crystal & symmetry & method & result \\
\hline
Au2MgSc & Fm-3m, #225 & r²SCAN & interband contribution to ε_2 at 3 eV 8.3; interband contribution to ε_2 at 5 eV 8.0 \\
Zn5Au3Zr2 & Cmc2_1, #36 & r²SCAN & 4d-projected electron count per Zr site in the occupied bands 3.4; mean energy of the filled zirconium 4d states measured from the Fermi level -1.99 eV; 5d-projected electron count per Au site in the occupied bands 9.7; mean energy of the filled gold 5d states measured from the Fermi level -5.23 eV; 3d-projected electron count per Zn site in the occupied bands 10; mean energy of the filled zinc 3d states measured from the Fermi level -7.45 eV \\
HfZr2InB & P4/mmm & r²SCAN & principal EFG component V_zz at the B site -0.01 ×10²¹ V/m² \\
Pd4YGe2 & P4_2/mnm, #136 & r²SCAN & spectral width of the indefinite-permittivity range 0.00 eV; average interband dielectric loss factor ε″ over the 800–2500 nm band 44 \\